{"compound": "tetragonal Fe-Pt-Ni compound Fe4Pt3Ni7", "space_group": "P4/mmm", "system": "Co_Fe (site 2 of 2), with 25% cobalt", "method": "hybrid DFT (HSE06)", "remark": "doubtful: it relaxed to a cell whose proportions differ from the given one's by over 8%", "DOS near EF (about ±0.4 eV) [states/eV per atom]": 0.366, "spin polarisation near the Fermi level [%]": -35.10, "net spin magnetization integrated over the cell [μ_B]": 19.18, "maximum local spin moment [μ_B]": 3.423}
{"compound": "orthorhombic Sc-Cu-Ag compound Sc4Cu5Ag", "space_group": "Amm2", "method": "hybrid DFT (HSE06)", "DOS near EF (about ±0.4 eV) [states/eV per atom]": 0.483, "energy relative to the composition-weighted average of Sc2Ag3 and Sc2Cu3 in their I4/mmm forms [meV per atom]": 16.01}
{"compound": "Pd3Cu3In2", "space_group": "Pmmm", "system": "Ge substituting for In, 1 in 8", "method": "r²SCAN+SOC", "DOS near EF (about ±0.4 eV) [states/eV per atom]": 0.330}
{"compound": "cubic Sc-Zr-Co-Zn compound ScZrCoZn", "space_group": "F-43m", "system": "Hf_Zr, with 25% hafnium", "method": "rSCAN", "DOS near EF (about ±0.4 eV) [states/eV per atom]": 0.713}